NbHf2TiO8 (space group P2), +0.75% [010] uniaxial strain; PBEsol; a: 5.531 Å; b-axis length: 5.600 Å; c: 5.734 Å; theoretical density: 6.651 g/cm³; average nearest-neighbor distance: 1.995 Å; minimum first-shell coordination distance d_min of O: 1.965 Å
Hf3ZrO8 (space group Amm2), +1.5% biaxial strain in the (001) plane; PBE (remark: doubtful); hole effective mass mh* harmonically averaged over directions: 1.481 m_e; E(ε) − E(0): 8.246 meV atom⁻¹
Mn2CdBaO6 (space group P-6m2); LDA (remark: doubtful: it includes the strain energy of another functional's geometry); E_f: -2.10 eV/atom
ZnK4PAs (space group R3m); PBE; isotropic shear modulus μ (Hill approximation): 7.92 GPa; Hill-averaged Young's modulus: 20.39 GPa; elastic constant C11: 29.17 GPa; elastic constant C12: 9.34 GPa; elastic constant C13: 6.75 GPa
Al10CoMo (space group R-3), -1.5% [1-100] uniaxial strain; MACE-MPA-0 (machine-learned potential); V/N: 14.7 A^3/atom
Nb2TaCs3O9 (space group P4mm); PBEsol (remark: without LO-TO splitting); highest-frequency Γ mode without LO–TO splitting: 905 cm-1
AuIn2Sb3 (space group Cm), P1 site ordering; PET-OMat-S (machine-learned potential); V/N: 34.2 A^3/atom
Ni5CoFeMn (space group Pmm2), (001) in-plane biaxial strain of +1.2%; PET-OMat-S (machine-learned potential); E(ε) − E(0): 1.894 meV atom⁻¹; average in-plane normal stress (+ tensile, − compressive): 2.227 GPa